Simulation summary

| Crystal | Space group | System | Functional | Remark | Result |
|---|---|---|---|---|---|
| the reaction SiH3N(C(CH3)(NCH(CH3)2))(CH(CH3)2)* → iPr-amd* + SiH3* on Si-terminated NiSi2(111) | - | iPr-amd: N,N'-diisopropylacetamidinate | r2SCAN+rVV10//rev-vdW-DF2 | not checked against measurements | reaction energy (each species adsorbed separately) -1.32 eV |
| hydroxylated monoclinic ZrO2(-111), with 4.5 bridging OH per nm² | - | reaction [C4H12NSi]* + Ru(EtCp)2 → EtCp* + [C4H12NSi]Ru(EtCp)* (Ru(EtCp)2 = bis(ethylcyclopentadienyl)ruthenium) at a full inhibitor layer of bis(dimethylamino)dimethylsilane (bound by SiMe2(NMe2)2 + H* → SiC4H12N* + C2H7N; 2.3 per nm²), 1.33 nm² cell, gas at 10 Pa | transition-state theory on HSE06-D3(BJ)//r2SCAN+rVV10 | not checked against measurements; from a constrained structure, not a true saddle; the final products' energy is unknown; the reference layer relaxed to a lower form; with estimated vibrations | log10 of the net rate per site in s⁻¹, ignoring competing reactions (150 °C) -64.1; log10 of the net rate per site in s⁻¹, ignoring competing reactions (250 °C) -52.2; log10 of the net rate per site in s⁻¹, ignoring competing reactions (350 °C) -44.1 |
| low-density amorphous structure of InGaZnO₄ at 5.53 grams per cubic centimetre | - | Ga atom (bonded to 4 O; 2.50 Å from the defect) at interstitial H (charge +1; as a hydroxyl; nearest metals Zn at 2.3 Å, Ga at 2.5 Å, In at 2.6 Å, Zn at 2.8 Å and In at 2.9 Å) | r2SCAN | not checked against measurements; a learned potential made the glass; without the cell's charged background, about 0.2 eV higher per unit of positive charge; with the core hole its sign may differ | initial-state Ga 1s binding-energy shift (relative to its element's mean in the defect-free film) -0.12 eV; initial-state Ga 1s binding-energy shift (relative to the same atom without the defect) 0.18 eV |
| an adatom of C on free-standing monolayer 1T-PtSe2 | - | - | r2SCAN+rVV10 | the same atoms are lower as another defect; an unsure charge correction; such values missed their lab check | transition level above valence band (+2/+1) -0.54 eV; transition level below conduction band (+2/+1) 2.11 eV; transition level relative to the vacuum level (+2/+1) -6.49 eV |
| sublimation of 2 SnCl₂(s) to Sn₂Cl₄(g) | - | chain structure, space group Pnma, 4 formula units per primitive cell | rev-vdW-DF2 | this method missed its lab check on differences between like compounds | change in zero-point energy on sublimation -0.8 kJ/mol |
| In₂O₃ in the amorphous phase | - | In atom (with a share of the trapped electrons; neighbours O at 2.12, 2.12, 2.14 and 2.20 Å; nearest metal In at 3.04 Å; 2.75 Å from the defect) at interstitial H (charge -1; as a hydroxyl; nearest metals In at 2.6 Å, In at 2.7 Å, In at 2.8 Å, In at 2.9 Å and In at 2.9 Å) | HSE06 on r2SCAN geometries | such values missed their lab check, which had only other elements; a learned potential made the glass; it may ionize in a larger cell; metals trap two of the electrons, and in HSE06 such forms are almost never as stable as charge +1; includes a lasting rearrangement of the glass; the sign means little, as η is near 1 | quadrupole coupling C_Q of ¹¹⁵In -122 MHz; field-gradient asymmetry η 0.84 |
| Fe-doped 2H-MoS₂ monolayer (free-standing) with Fe replacing Mo and a neighbouring adsorbed H atom | - | - | HSE06 | such values missed their lab check | transition level above valence band (0/-1) 1.49 eV; transition level below conduction band (0/-1) 0.73 eV; transition level relative to the vacuum level (0/-1) -4.89 eV; transition level above valence band (-1/-2) 2.65 eV; transition level below conduction band (-1/-2) -0.43 eV; transition level relative to the vacuum level (-1/-2) -3.73 eV |
| Co-for-Ir substitution at the Σ5 (310)[001] symmetric tilt grain boundary in IrAl of CsCl type | - | areal solute density 1/0.85 nm⁻² | RPBE | not checked against measurements | segregation energy from a substitutional site in bulk IrAl (negative if bound) (most stable site) 0.23 eV |
| wurtzite GaN | P63mc | Sb on Ga's site | r2SCAN with HSE06 band edges | such peaks were too low in GaN | emission peak if radiative (hole capture at charge +1) 1.82 eV |
| the gas-phase ion-pair formation e⁻ + GeFCl2 → GeCl2⁺ + F⁻ + e⁻ | - | - | PBE0-D3(BJ)//ωB97X-D3(BJ) | not checked against measurements | thermochemical threshold energy at 0 K 9.95 eV |
| amorphous SiO₂ film surface with an areal OH density of 4.1/nm² | - | reaction Mo(C6H6)2 → Mo(C6H6)* + C6H6, in-plane cell area 1.45 nm² | optB88-vdW//r2SCAN+rVV10 | r2SCAN+rVV10 missed its lab check on barriers; a lower path may exist; one patch of a glass that a learned potential made; the products lie above the transition state; the slab has a lower form | activation barrier (from the adsorbed state) 1.63 eV |
| amorphous Ga2O3 | - | O atom (bonded to 3 Ga; 1.57 Å from the defect) at interstitial H (charge +1; as a hydroxyl; nearest metals Ga at 2.3 Å, Ga at 2.4 Å, Ga at 2.4 Å, Ga at 2.8 Å and Ga at 3.0 Å) | r2SCAN | not checked against measurements; a learned potential made the glass; without the cell's charged background, about 0.2 eV higher per unit of positive charge; with the core hole its sign may differ | initial-state O 1s binding-energy shift (relative to its element's mean in the defect-free film) 0.20 eV; initial-state O 1s binding-energy shift (relative to the same atom without the defect) 0.40 eV |
| a-SiN:H with 20 at.% H (Si₄₄N₆₂H₂₆ model) | - | reaction Si-H + H2S → Si-SH + H2 of one molecule with one Si-H bond, one representative 1.48 Å bond, attacked Si coordinated by 1 H and 3 N, leaving H by 1 Si | r2SCAN on r2SCAN+rVV10 geometries | barely checked against measurements; the glass is a bond-switching model; probably about 0.2 eV too low, to judge by coupled cluster on molecules | transition-state energy (relative to the free gas and the empty glass) 2.34 eV; activation barrier (from the molecule's lowest state beside the bond) 1.31 eV |
| AbA/CaC/AbA-stacked 3-layer MoSe₂ | - | sites labeled bottom to top, uppercase for anions, external vertical electric field D/ε0, upward taken as positive, frozen geometry | rev-vdW-DF2 | not checked against measurements | out-of-plane electronic polarizability per area over ε0 (slope of the potential step against the field) 17.10 Å |
| Al(Me-amd)(CH3)2 adsorbed on Al-terminated θ-CuAl2(001) | - | Me-amd: N,N'-dimethylacetamidinate | detailed balance with unit sticking on r2SCAN+rVV10//rev-vdW-DF2 | the same calculation in rev-vdW-DF2 missed its lab check on binding energies; some starts fell apart, so it may be short-lived | log10 of the desorption rate constant in s⁻¹ (200 °C) 0.9; log10 of the desorption rate constant in s⁻¹ (300 °C) 4.5; log10 of the desorption rate constant in s⁻¹ (400 °C) 7.0 |
| (110) facet of RhAl, Al/Rh-terminated, with adsorbed Al atoms | - | slab cell with a surface area of 1.01 nm² | r2SCAN+rVV10//rev-vdW-DF2 | not checked against measurements | mean formation energy per adsorbate (1.0 per nm², against Al(s)) -0.55 eV; mean formation energy per adsorbate (4.0 per nm², against Al(s)) -0.48 eV; mean formation energy per adsorbate (11.9 per nm², against Al(s)) -0.43 eV; mean formation energy per adsorbate (13.8 per nm², against Al(s)) -0.40 eV; mean formation energy per adsorbate (15.8 per nm², against Al(s)) -0.39 eV |
| gaseous TiI3 | - | - | PBE0-D3(BJ) | - | dipole moment 0.01 D; HOMO energy -7.61 eV; calculated HOMO-LUMO gap 4.33 eV; zero-point energy 5.9 kJ/mol; standard entropy at 298 K 382 J/(mol K); harmonic wavenumber of the strongest infrared band 340 cm-1 |
| Ta(N(CH₃)₂)4 adsorbed on a (110)-oriented, aluminum-terminated Al₃Ta substrate | - | - | rev-vdW-DF2 | this method missed its lab check | formation energy (against Ta(s), CH4(g), NH3(g) and H2(g)) 5.11 eV |
| β-Si₃N₄(0001) surface terminated with 6.0 NH₂ and 6.0 NH per nm² | - | band of the bend of NH bonded to Hf and Si (mixed with the symmetric N-C stretch of CH3 bonded to N; one mode per cell) at the reacting site after the step N-H* + Hf(NMe2)4 → N-Hf(NMe2)3* + HNMe2, 1.5 nm² per periodic cell | PBEsol | such values missed their lab check in r2SCAN+rVV10; the product may have lower forms | harmonic wavenumber 945 cm-1 |
| an isolated pair of neutral Mn and Pt atoms | - | lowest electronic state found, positive if the Pt end is positive | scalar-relativistic r2SCAN | - | dipole moment (1.3 Å apart) 0.81 D; dipole moment (1.4 Å apart) 0.47 D; dipole moment (1.5 Å apart) -0.18 D; dipole moment (1.6 Å apart) -0.73 D; dipole moment (1.8 Å apart) -1.87 D; dipole moment (2 Å apart) -2.83 D |
| osmium monosilicide | Pm-3m | Osᵢ defect | r2SCAN | a host atom left its site as it relaxed | relaxation volume (216-site supercell) 31.3 Å³; distance from the defect atom to the nearest Si atom 2.19 Å; Bader charge of the Os defect atom -1.44 e |
| an O vacancy near the interface of amorphous Al2O3 on amorphous InGaZnO4 | - | 1.6 Å into the amorphous InGaZnO4 from interface 2, at a site bonded to 2 In + 2 Zn | r2SCAN | one site in one model; includes a wider rearrangement of the stack; not converged with the cell's size; a lower structure may be missing; the same calculation in HSE06 missed its lab check | effective correlation energy U (charge +1) -0.91 eV |
| reaction Ir(C2H4)(acac)* → Ir(acac)* + C2H4* on Ir(111) | - | acac: acetylacetonate | harmonic transition-state theory on rev-vdW-DF2 | this method missed its lab check on barriers; the barrier may be too low, as DFT didn't follow the whole path | log10 of the forward rate constant in s⁻¹ (200 °C) 4.3; log10 of the forward rate constant in s⁻¹ (300 °C) 5.8; log10 of the forward rate constant in s⁻¹ (400 °C) 6.8; log10 of the backward rate constant in s⁻¹ (300 °C, per site at unit coverages) 7.4 |
| gaseous ZnCl(O2CH) | - | name: chloro(formato)zinc | binary-encounter-Bethe (BEB) theory on Hartree-Fock orbitals with an ωB97M-V threshold | not checked against measurements | electron-impact ionization rate coefficient (Maxwellian electrons, kT = 2 eV) 1.4e-16 m³/s; electron-impact ionization rate coefficient (Maxwellian electrons, kT = 3 eV) 1.3e-15 m³/s; electron-impact ionization rate coefficient (Maxwellian electrons, kT = 5 eV) 1e-14 m³/s; electron-impact ionization rate coefficient (Maxwellian electrons, kT = 10 eV) 5.8e-14 m³/s |
| Bi adatom on free-standing 1H-WSe₂ monolayer with a W monovacancy | - | adsorption minimum, atom coming from beneath the sheet | r2SCAN+rVV10 | - | Bader charge of Bi 0.87 e; Hirshfeld moment of Bi 0.07 μB; net spin moment 3 μB; shortest Bi-Se distance 2.62 Å |
| rutile-phase TiO₂ containing 1 Zn and 2 Ta in place of Ti atoms per 8 formula units | - | single-domain Imm2 phase, lowest-energy configuration sampled, clamped at its stress-free lattice, 0 K, parent rutile axes ordered a ≤ b | r2SCAN+rVV10 with PBEsol's Born charges and ε∞ | this method missed its lab check; functionals disagree on whether it's polar; the cell is polar, so this may be a frozen ferroelectric's response; undoped rutile TiO2 comes out much too soft | mean static permittivity 182; static permittivity along a 202; static permittivity along b 202; static permittivity along c 142 |
| heavily hydrogen-doped β-Ga₂O₃ (C2/m) with dopants occupying 2.78% of the oxygen sites (1.6×10²¹ atoms/cm³) | - | periodic supercell, dopant charge state q = 0, site next to 3 Ga (1 on tetrahedral sites), undoped r2SCAN cell parameters, site point group m, SOC not included | HSE06 on r2SCAN geometries | not checked against measurements; another form is close in energy, and other methods may prefer it | Fermi level above the conduction band edge (undoped host with as many electrons in rigid bands) 1.371 eV; density of states at the Fermi level (undoped host with as many electrons in rigid bands) 2.2e+21 per eV per cm³ |
| YRe₄Si₂ | P4₂/mnm | geometry optimized at the r²SCAN level | r2SCAN | - | ballistic conductance per area (across the (001) plane) 0.594 ×10¹⁵ S/m²; ballistic conductance per area (across the (100) plane) 0.378 ×10¹⁵ S/m²; ballistic conductance per area (across the (110) plane) 0.357 ×10¹⁵ S/m²; ballistic conductance per area (across the (101) plane) 0.570 ×10¹⁵ S/m²; ballistic conductance per area (across the (111) plane) 0.544 ×10¹⁵ S/m² |
| amorphous indium gallium oxide (In:Ga = 3:1 in atomic ratio) with interstitial oxygen | - | E_F = E_c, μ = ½E(O₂), O_a–O_b peroxo species when q = 0, r(O_a–In) = 2.09, 2.23 Å, r(O_b–In) = 2.20, 2.22 Å | DD-PBE0 | a learned potential made the glass; not checked against measurements, and a related check on crystals missed; a single hole may be bound too weakly; one site in one model | formation energy (charge -1) 0.55 eV |
| In-Ga-Zn oxide (amorphous, 3:1:2 metal atomic ratio) | - | In atom (with a share of the trapped electrons; neighbours O at 2.10, 2.13 and 2.27 Å; nearest metal In at 2.98 Å; 2.0 Å from the defect) at an O vacancy holding one H (charge -1; as H on metal; the missing O was bonded to 4 In; nearest metals In at 1.9 Å, In at 2.0 Å, In at 2.3 Å, In at 2.3 Å and Ga at 3.5 Å) | r2SCAN | such values missed their lab check, which had only other elements; a learned potential made the glass; metals trap two of the electrons, and in HSE06 such forms are almost never as stable as charge +1; the sign means little, as η is near 1 | quadrupole coupling C_Q of ¹¹⁵In -260 MHz; field-gradient asymmetry η 0.98 |
| H_i point defect near the interface of a-Al₂O₃ on a-InGa₃Zn₂O₈ | - | site in a-InGa₃Zn₂O₈ at 1.3 Å from interface no. 2, bound to 1 O in the +1 state and to 1 Ga plus 1 In in the -1 state, Fermi energy at the a-InGa₃Zn₂O₈ valence band edge, vs. H₂ molecules | r2SCAN | one site in one model; not converged with the cell's size; its depth differs with its charge; not checked against measurements | formation energy (charge -1) 3.43 eV |
| bare Mo(110) | - | (diisopropylamino)silane adsorbed on a full inhibitor layer of (dimethylamino)trimethylsilane (bound by SiMe3(NMe2) → SiC5H14N* + ½ H2; 2.0 per nm²), 1.54 nm² cell | rev-vdW-DF2//r2SCAN+rVV10 | not checked against measurements; its electronic state is in doubt | molecular adsorption energy (negative if bound) -0.35 eV |